Calculated properties

## tetragonal ScMgTl2 in P4/mmm
r²SCAN results
unscreened plasma energy of free electrons: 5.23 eV
least unscreened plasma energy over polarisations: 5.17 eV
lowest plasmon: 11.29 eV
plasmonic quality −ε1/ε2 at 633 nm: 0.60
sunlight absorbed by an opaque piece: 33 %
daylight through a 10 nm film: 22 %

## orthorhombic CuAl in P2_12_12_1
r²SCAN results
unscreened plasma energy of free electrons: 3.80 eV
least unscreened plasma energy over polarisations: 3.54 eV
lowest plasmon: 16.33 eV
plasmonic quality −ε1/ε2 at 633 nm: 0.50
sunlight absorbed by an opaque piece: 27 %
daylight through a 10 nm film: 10 %

## CaPtSn4 in P21/m
r²SCAN results
unscreened plasma energy of free electrons: 4.21 eV
least unscreened plasma energy over polarisations: 3.57 eV
lowest plasmon: 13.60 eV
plasmonic quality −ε1/ε2 at 633 nm: 0.49
sunlight absorbed by an opaque piece: 31 %
daylight through a 10 nm film: 20 %

## orthorhombic PdSn3 in Cmce
r²SCAN results
unscreened plasma energy of free electrons: 4.46 eV
least unscreened plasma energy over polarisations: 4.32 eV
lowest plasmon: 14.13 eV
plasmonic quality −ε1/ε2 at 633 nm: 0.41
sunlight absorbed by an opaque piece: 29 %
daylight through a 10 nm film: 12 %

## orthorhombic Ag2Au6Ge in Cmmm
r²SCAN results
unscreened plasma energy of free electrons: 6.64 eV
least unscreened plasma energy over polarisations: 5.82 eV
plasmonic quality −ε1/ε2 at 633 nm: 2.1
sunlight absorbed by an opaque piece: 22 %
daylight through a 10 nm film: 37 %
width of hyperbolic range: 0.00 eV

## tetragonal TiGaSb in P4/nmm
r²SCAN results
unscreened plasma energy of free electrons: 4.30 eV
least unscreened plasma energy over polarisations: 2.82 eV
lowest plasmon: 16.53 eV
sunlight absorbed by an opaque piece: 45 %
daylight through a 10 nm film: 24 %
width of hyperbolic range: 0.00 eV

## cubic ScMnCu4 in F-43m
r²SCAN results
unscreened plasma energy of free electrons: 4.94 eV
lowest plasmon: 11.44 eV
plasmonic quality −ε1/ε2 at 633 nm: 0.27
sunlight absorbed by an opaque piece: 38 %
daylight through a 10 nm film: 29 %
mean interband ε2 from 800 to 2500 nm: 28

## CoPt3 in R-3m
r²SCAN results
unscreened plasma energy of free electrons: 7.20 eV
least unscreened plasma energy over polarisations: 4.67 eV
plasmonic quality −ε1/ε2 at 633 nm: 0.82
sunlight absorbed by an opaque piece: 25 %
daylight through a 10 nm film: 20 %
width of hyperbolic range: 0.00 eV